First-principles data

AlLuO₇Si₂ (C2) | DFT-HSE06 (remark: doubtful: it includes the strain energy of another functional's geometry) | energy of mixing from Lu2Si2O7 and Al2Si2O7 in the C2/m structure: 6.035 meV/atom